Computed values

Within the study of adsorption in BEEF-vdW (on RPBE's structures), the (1 0 0) AsNp surface in Fm-3m is found to have a Bayesian error estimate for the CO adsorption energy (BEEF-vdW) of 0.13 eV.